Computed values

| Formula | System | Method | Remark | Result |
|---|---|---|---|---|
| a-SiO2 with a surface OH coverage of 4.1 per nm² | reaction Ru(tmm)(CO)3 → Ru(tmm)(CO)2* + CO (Ru(tmm)(CO)3 = tricarbonyl(trimethylenemethane)ruthenium) at a full inhibitor layer of acetic acid (bound by AcOH + OH* → C2H3O2* + H2O; 3.4 per nm²), less one molecule per cell,, 1.45 nm² cell, gas at 10 Pa | transition-state theory on ωB97M-V//r²SCAN+rVV10 | not checked against measurements; one patch of a glass that a learned potential made; the slab has a lower form; with estimated vibrations | log10(r_net / s⁻¹) per site at 150 °C, competing reactions neglected -13.9; log10(r_net / s⁻¹) per site at 250 °C, competing reactions neglected -11.6; log10(r_net / s⁻¹) per site at 350 °C, competing reactions neglected -10.0 |
| Cu2O(100) with 5.6×10¹⁴ cm⁻² bridging OH (copper native oxide model) | reaction Hf(OiPr)4 → Hf(OiPr)3* + OiPr* (with further changes of bonds; Hf(OiPr)4 = tetraisopropoxohafnium), 1.43 nm² cell, gas at 10 Pa | transition-state theory on HSE06-D3(BJ)//r²SCAN+rVV10 | r2SCAN+rVV10 missed its lab check on sticking probabilities; a lower path may exist; crowded by its periodic images; includes a rearrangement of the surface; other bonds change too; the product can fall back, so it assumes a further step that takes 1 s; with estimated vibrations | log10(r_net / s⁻¹) per site at 150 °C, competing reactions neglected 2.0; log10(r_net / s⁻¹) per site at 250 °C, competing reactions neglected -0.7; log10(r_net / s⁻¹) per site at 350 °C, competing reactions neglected -3.4; log10(r_net / s⁻¹) per site at 450 °C, competing reactions neglected -5.4 |
| a-TiO2 with a surface OH coverage of 4.1 per nm² | reaction O-H* + Ru(EtCp)2 → O-Ru(EtCp)* + EtCpH (Ru(EtCp)2 = bis(ethylcyclopentadienyl)ruthenium) at a full inhibitor layer of ethanol (bound by EtOH + OH* → C2H5O* + H2O; 4.1 per nm²), less one molecule per cell,, 1.46 nm² cell, gas at 10 Pa | transition-state theory on HSE06-D3(BJ)//r²SCAN+rVV10 | not checked against measurements; an unconfirmed saddle; one patch of a glass that a learned potential made; the separated products may be too high; with estimated vibrations | log10(r_net / s⁻¹) per site at 150 °C, competing reactions neglected -22.2; log10(r_net / s⁻¹) per site at 250 °C, competing reactions neglected -18.2; log10(r_net / s⁻¹) per site at 350 °C, competing reactions neglected -15.6 |
| bare TiN(100) surface | reaction MoCl5 → MoCl4* + Cl* at a full inhibitor layer of trichloro(propyl)silane (bound by Si(nPr)Cl3 → SiC3H7Cl2* + Cl*; 1.7 per nm²), less one molecule per cell,, 1.78 nm² cell, gas at 10 Pa | transition-state theory on optB88-vdW//r²SCAN+rVV10 | not checked against measurements; an unconfirmed saddle; its electronic state is in doubt; the product can fall back, so it assumes a further step that takes 1 s; with estimated vibrations | log10(r_net / s⁻¹) per site at 250 °C, competing reactions neglected -0.4; log10(r_net / s⁻¹) per site at 400 °C, competing reactions neglected -0.2; log10(r_net / s⁻¹) per site at 550 °C, competing reactions neglected 0.0 |
| clean W(110) surface | reaction [C4H7O]* + HfCl4 → Cl* + [C4H7O]HfCl3* at a full inhibitor layer of butanoic acid (bound by nPrCOOH → C4H7O* + O* + ½ H2; 4.0 per nm²), 1.48 nm² cell, gas at 10 Pa | transition-state theory on rev-vdW-DF2//r²SCAN+rVV10 | not checked against measurements; the product can fall back, so it assumes a further step that takes 1 s; with estimated vibrations | log10(r_net / s⁻¹) per site at 150 °C, competing reactions neglected -9.7; log10(r_net / s⁻¹) per site at 250 °C, competing reactions neglected -10.5; log10(r_net / s⁻¹) per site at 350 °C, competing reactions neglected -11.0 |
| a-Si3N4 with 4.3 NH2/nm² and 4.3 NH/nm² | reaction N-H* + IMe → N* and (IMe·H)* (IMe = 1,3-dimethylimidazol-2-ylidene), 1.16 nm² cell, gas at 10 Pa | transition-state theory on optB88-vdW//r²SCAN+rVV10 | r2SCAN+rVV10 missed its lab check on sticking probabilities; its edge-sharing tetrahedra may be unusually reactive; one patch of a glass that a learned potential made; the product can fall back, so it assumes a further step that takes 1 s; the slab has a lower form | log10(r_net / s⁻¹) per site at 150 °C, competing reactions neglected -6.6; log10(r_net / s⁻¹) per site at 250 °C, competing reactions neglected -7.9; log10(r_net / s⁻¹) per site at 350 °C, competing reactions neglected -8.8; log10(r_net / s⁻¹) per site at 450 °C, competing reactions neglected -9.5 |
| w-CoO(0001) with a bridging OH density of 5.7 × 10¹⁴ cm⁻² (Co native oxide model) | reaction Hacac → acac* + H* (by O-H scission; Hacac = acetylacetone (enol)), 1.40 nm² cell, gas at 10 Pa | transition-state theory on HSE06-D3(BJ)//r²SCAN+rVV10 | r2SCAN+rVV10 missed its lab check on sticking probabilities; a higher saddle may lie on the way; the product can fall back, so it assumes a further step that takes 1 s; the saddle may be that of another motion | log10(r_net / s⁻¹) per site at 150 °C, competing reactions neglected 4.4; log10(r_net / s⁻¹) per site at 250 °C, competing reactions neglected 2.6; log10(r_net / s⁻¹) per site at 350 °C, competing reactions neglected 0.0; log10(r_net / s⁻¹) per site at 450 °C, competing reactions neglected -1.9 |
| a-Al2O3 with a surface OH coverage of 7.2 per nm² | reaction Hf(OiPr)4 → Hf(OiPr)3* + OiPr* (Hf(OiPr)4 = tetraisopropoxohafnium), 2.22 nm² cell, gas at 10 Pa | transition-state theory on rev-vdW-DF2//r²SCAN+rVV10 | this method missed its lab check on sticking probabilities; a higher saddle may lie on the way; an unconfirmed saddle; includes a surface proton's move; one patch of a glass that a learned potential made; other bonds change too; the product can fall back, so it assumes a further step that takes 1 s; the saddle may be that of another motion; the slab has a lower form; with estimated vibrations | log10(r_net / s⁻¹) per site at 150 °C, competing reactions neglected 1.0; log10(r_net / s⁻¹) per site at 250 °C, competing reactions neglected 0.8; log10(r_net / s⁻¹) per site at 350 °C, competing reactions neglected -0.3; log10(r_net / s⁻¹) per site at 450 °C, competing reactions neglected -2.8 |
| bare Pt(111) | reaction MoCl5 → MoCl4* + Cl* at a full inhibitor layer of ethanol (bound by EtOH → C2H5O* + ½ H2; 4.2 per nm²), less one molecule per cell,, 1.67 nm² cell, gas at 10 Pa | transition-state theory on rev-vdW-DF2//r²SCAN+rVV10 | not checked against measurements; from a constrained structure, not a true saddle; the inhibitors move aside, over an unknown barrier; the product can fall back, so it assumes a further step that takes 1 s; with estimated vibrations | log10(r_net / s⁻¹) per site at 250 °C, competing reactions neglected -3.5; log10(r_net / s⁻¹) per site at 400 °C, competing reactions neglected -5.8; log10(r_net / s⁻¹) per site at 550 °C, competing reactions neglected -7.2 |
| a-HfO2 slab with 6.7 OH per nm² following the reaction MoF6 → MoF5(ads) + F(ads) (one O migrates from the surface onto Mo during relaxation of the product) | reaction MoOF5* + H2 → MoHF5(OH)*, 1.19 nm² cell, gas at 10 Pa | transition-state theory on HSE06-D3(BJ)//r²SCAN+rVV10 | not checked against measurements; one patch of a glass that a learned potential made; the precursor's own reaction is doubtful; the product can fall back, so it assumes a further step that takes 1 s; with estimated vibrations | log10(r_net / s⁻¹) per site at 150 °C, competing reactions neglected -22.8; log10(r_net / s⁻¹) per site at 250 °C, competing reactions neglected -20.4; log10(r_net / s⁻¹) per site at 350 °C, competing reactions neglected -18.7; log10(r_net / s⁻¹) per site at 450 °C, competing reactions neglected -17.5 |
| amorphous Ta2O5 at a coverage of 4.7 OH/nm² after conversion of one O-H* site to O-Ru(CO)3(tmm·H)* by Ru(tmm)(CO)3 with no gaseous byproduct | reaction Ru(CO)3(tmm·H)* + H2 → RuH(CO)3(tmm·H)* + H* (with that H on an atom that held the fragment, and then RuC7H8O3 leaves to the gas), 1.27 nm² cell, gas at 10 Pa | transition-state theory on HSE06-D3(BJ)//r²SCAN+rVV10 | not checked against measurements; an upper limit; one patch of a glass that a learned potential made; the slab has a lower form | log10(r_net / s⁻¹) per site at 150 °C, competing reactions neglected -6.0; log10(r_net / s⁻¹) per site at 250 °C, competing reactions neglected -4.2; log10(r_net / s⁻¹) per site at 350 °C, competing reactions neglected -2.9; log10(r_net / s⁻¹) per site at 450 °C, competing reactions neglected -1.9 |
| clean Ru(0001) surface | reaction Ru(tmm)(CO)3 → Ru(tmm)(CO)2* + CO* (Ru(tmm)(CO)3 = tricarbonyl(trimethylenemethane)ruthenium) at a full inhibitor layer of butanal (bound by butanal → C4H7O* + ½ H2; 3.8 per nm²), less one molecule per cell,, 1.57 nm² cell, gas at 10 Pa | transition-state theory on rev-vdW-DF2//r²SCAN+rVV10 | not checked against measurements; from a constrained structure, not a true saddle; the inhibitors move aside, over an unknown barrier; the top may be a constrained point on the way into the layer; with estimated vibrations | log10(r_net / s⁻¹) per site at 150 °C, competing reactions neglected -4.4; log10(r_net / s⁻¹) per site at 250 °C, competing reactions neglected -3.7; log10(r_net / s⁻¹) per site at 350 °C, competing reactions neglected -3.5 |
| bare Mo(110) | reaction Ru(EtCp)2 → Ru(EtCp)* + EtCp* (Ru(EtCp)2 = bis(ethylcyclopentadienyl)ruthenium) at a full inhibitor layer of butylphosphonic acid (bound by BuPO3H2 → PC4H10O3* + ½ H2; 5.9 per nm²), 1.54 nm² cell, gas at 10 Pa | transition-state theory on r²SCAN+rVV10 | not checked against measurements; a structure isn't fully relaxed; a surface atom is drawn up, over an unknown barrier; from a constrained structure, not a true saddle; its electronic state is in doubt; the final products' energy is unknown; with estimated vibrations | log10(r_net / s⁻¹) per site at 150 °C, competing reactions neglected -106.0; log10(r_net / s⁻¹) per site at 250 °C, competing reactions neglected -86.0; log10(r_net / s⁻¹) per site at 350 °C, competing reactions neglected -72.4 |
| clean Co(0001) surface | reaction MoF6 → MoF5* + F*, 0.84 nm² cell, gas at 10 Pa | transition-state theory on optB88-vdW//r²SCAN+rVV10 | r2SCAN+rVV10 missed its lab check on sticking probabilities; other bonds change too; the product can fall back, so it assumes a further step that takes 1 s | log10(r_net / s⁻¹) per site at 150 °C, competing reactions neglected 0.7; log10(r_net / s⁻¹) per site at 250 °C, competing reactions neglected 0.3; log10(r_net / s⁻¹) per site at 350 °C, competing reactions neglected -0.6; log10(r_net / s⁻¹) per site at 450 °C, competing reactions neglected -2.2 |
| clean Cu(111) surface | reaction HfCl4 → HfCl3* + Cl* at a full inhibitor layer of pyrrole (bound by pyrrole → C4H4N* + ½ H2; 4.0 per nm²), less one molecule per cell,, 1.48 nm² cell, gas at 10 Pa | transition-state theory on optB88-vdW//r²SCAN+rVV10 | not checked against measurements; an unconfirmed saddle; the inhibitors move aside, over an unknown barrier; the product can fall back, so it assumes a further step that takes 1 s; with estimated vibrations | log10(r_net / s⁻¹) per site at 150 °C, competing reactions neglected -5.1; log10(r_net / s⁻¹) per site at 250 °C, competing reactions neglected -3.9; log10(r_net / s⁻¹) per site at 350 °C, competing reactions neglected -3.2 |
| hydroxylated (-111) surface of monoclinic ZrO2, with 4.5 bridging OH groups per nm² | reaction Hf(NMe2)4 → Hf(NMe2)3* + NMe2* (Hf(NMe2)4 = tetrakis(dimethylamido)hafnium), 1.33 nm² cell, gas at 10 Pa | transition-state theory on HSE06-D3(BJ)//r²SCAN+rVV10 | r2SCAN+rVV10 missed its lab check on sticking probabilities; includes a rearrangement of the surface; the product can fall back, so it assumes a further step that takes 1 s; with estimated vibrations | log10(r_net / s⁻¹) per site at 150 °C, competing reactions neglected -3.4; log10(r_net / s⁻¹) per site at 250 °C, competing reactions neglected -2.7; log10(r_net / s⁻¹) per site at 350 °C, competing reactions neglected -2.3; log10(r_net / s⁻¹) per site at 450 °C, competing reactions neglected -2.3 |